Simulation summary

gallium zinc oxide (amorphous, 2 Ga per 1 Zn), 48 Ga atoms, melt-quench model no. 3, without defects by r²SCAN with semicore states (remark: such values missed their lab check; a learned potential made the glass) → mean size of the quadrupole coupling C_Q of ⁷¹Ga (over all) 16.4 MHz, mean size of the quadrupole coupling C_Q of ⁷¹Ga (over the 37 bonded to 4 O) 16.4 MHz, mean size of the quadrupole coupling C_Q of ⁷¹Ga (over the 11 bonded to 5 O) 16.3 MHz